At the r2SCAN+rVV10 level, stannite Ag2ZnSnS4 shows a theoretical density of 4.86 g/cm3, a decomposition energy ΔE_d (compound minus competing phases) of 27 meV atom⁻¹ and an energy of cohesion of 3.44 eV atom⁻¹. Experiment gives Ag2ZnSnS4 (pirquitasite, I-4) a density of 4.822 g/cm³ (calculated from X-ray cell, X-ray diffraction).
At the DFT-r2SCAN level, Ge1 Si3 Ti2 in Pmmn shows a theoretical density of 4.77 g/cm3, a decomposition energy ΔE_d (compound minus competing phases) of 38 meV atom⁻¹, an energy of cohesion of 5.04 eV atom⁻¹ and a D(E_F) of 0.22 per eV per atom.